PBEsol (partly with r²SCAN force constants) + T-matrix and Boltzmann transport predicts that Co substituting for C (CoC) in 4H-SiC (4H structure, cobalt relaxes away from the quasi-cubic carbon site to resemble an interstitial next to a vacancy, net charge +1, ignoring scattering by free carriers, mean over all directions) (remark: the same calculation in r2SCAN missed its lab check on dopants that give free carriers; the defect's scattering is probably a little low; from a small supercell, whose images affect the defect strongly; rough, as a distortion around the defect is nearly unstable) has a κ_lat(300 K) at a defect concentration of 1×10¹⁷ cm⁻³ of 422 W/(m·K), a κ_lat(300 K) at a defect concentration of 1×10¹⁸ cm⁻³ of 400 W/(m·K), a lattice heat conductivity for 1 × 10¹⁹ defects per cubic centimeter at 300 K of 292 W/(m·K) and a phononic thermal conductivity at 300 K with 1 × 10²⁰ defects per cubic centimeter of 118 W/(m·K).
HSE06 on r²SCAN geometries predicts that a Zn atom (bonded to 4 O; 3.69 Å from the defect) at interstitial H (charge -1; as H on metal; nearest metals In at 1.9 Å, In at 2.0 Å, Zn at 3.1 Å, Zn at 3.3 Å and Zn at 3.5 Å) in amorphous mixed oxide of indium, gallium and zinc in the atomic proportions 2:1:2 (remark: such values missed their lab check; a learned potential made the glass; usually not the lowest form at this charge; includes a lasting rearrangement of the glass) has a ⁶⁷Zn C_Q of 35.0 MHz.
r²SCAN predicts that a Ga atom (bonded to 4 O; 3.08 Å from the defect) at an O vacancy (charge 0; the missing O was bonded to 1 Ga and 2 Zn; nearest metals Ga at 1.5 Å, Zn at 1.6 Å, Zn at 2.0 Å, Ga at 3.1 Å and Zn at 3.6 Å) in amorphous Ga-Zn oxide (Ga:Zn = 1:2) (remark: such values missed their lab check; a learned potential made the glass) has a quadrupole interaction constant C_Q of the ⁷¹Ga nucleus of 10.7 MHz and an electric field gradient asymmetry parameter of 0.64.
r²SCAN+rVV10//rev-vdW-DF2 predicts that adsorbed SiCH3 + adsorbed H → adsorbed CH4 + adsorbed Si over Ni(111) (remark: not checked against measurements) has a ΔE_rxn (species adsorbed separately) of 0.85 eV.